At the DD-r2SCAN level, N on Si's site in β-Si3N4 (P63/m) (net spin 1 μB at charge 0 and 0 μB at charge -1, in a metastable form at charge 0) shows a transition level above valence band (0/-1) of 2.33 eV and a transition level below conduction band (0/-1) of 4.62 eV.